Ba3NiO4 (space group R-3c, no. 167) was studied in r2SCAN+rVV10, where its net spin magnetization integrated over the cell equals 8 μB and its largest single-site spin moment (m_max) equals 1.377 μB. Within HSE06, SrCaCuSb (space group I-4m2, no. 119) is found to have a calculated Eg of 0.35 eV.